Compound, Space group, Theory, Result
CsCrW₂O₈ (cesium chromium tungsten oxide), "P3̄m1, #164", r²SCAN+U, net magnetic moment 0.00 μB/atom
BaSrCuSi₃ (barium strontium copper silicide), "Fmmm, #69", DFT (r2SCAN), mean Bader basin volume (Ba) 26.5 Å³; mean Bader basin volume (Sr) 20.3 Å³; mean Bader basin volume (Cu) 20.5 Å³; mean Bader basin volume (Si) 25.6 Å³
La₂AsS, "P4/mmm, #123", r²SCAN+rVV10, states at the Fermi level per eV per atom of its element (La 5d) 0.54; states at the Fermi level per eV per atom of its element (La 4f) 0.10; states at the Fermi level per eV per atom of its element (As 4s) 0.002; states at the Fermi level per eV per atom of its element (As 4p) 0.084; states at the Fermi level per eV per atom of its element (S 3p) 0.045
Ho₂MgSe₄ (holmium magnesium selenide), "Fd3̄m, #227", r²SCAN+rVV10, mean electron effective mass 0.40 m_e
C₁₀H₁₀N₈Ni, "P1̄, #2", r²SCAN+rVV10 shifted to the HSE06 gap, refractive index at long wavelengths 1.82; electronic permittivity 3.33; refractive index at 589 nm 1.88; birefringence at long wavelengths 0.354; birefringence at 589 nm 0.383; Abbe number 21
intermetallic Ag₇ZnAl₄, "C2/m, #12", DFT (r2SCAN), volume 16.2 Å³/atom
Sc4FeAg3, P4/mmm, DFT (r2SCAN), permittivity at 633 nm (ε1) -2.6; permittivity at 633 nm (ε2) 8.9
CsKPtBi2, Pmma, r²SCAN shifted to the HSE06 gap with spin–orbit coupling, calculated onset above band gap 0.04 eV; onset of direct absorption at 10 per μm 0.88 eV; direct absorption at 589 nm 28 per μm; efficiency of an ideal solar cell 0.5 μm thick by direct absorption 17.0 %
LaNi2Ga2, P4/nmm, DFT (r2SCAN), interband ε2 (3 eV) 10; interband ε2 (5 eV) 7.0
intermetallic FeCoIrZn, "F4̄3m, #216", DFT (r2SCAN), permittivity at 633 nm (ε1) 8.3; permittivity at 633 nm (ε2) 37
Sr3In4Al2, Cm, DFT (r2SCAN), resistivity times mean free path along worst axis 65.0 ×10⁻¹⁶ Ω m²
C₁₆H₁₆N₂S₂, "P1̄, #2", hybrid DFT (HSE06), calculated least direct gap 3.69 eV; calculated band gap with spin-orbit coupling 3.68 eV
ZrPdCuSi2, I-4m2, DFT (r2SCAN), volume 15.0 Å³/atom
Mn5Sn(PO4)6, P1, r²SCAN+U, log moment slope with log volume 0.20; hydrostatic bulk modulus 131 GPa
YCuOS, "Pmmn, #59", DFT (r2SCAN), elastic constant (C44) 2.1 GPa; elastic constant (C55) 44.9 GPa; elastic constant (C66) 46.3 GPa
CaMg₃₀CrO₃₂ (calcium magnesium chromium oxide), "P4/mmm, #123", r²SCAN+U, hole mass (along c) 12 m_e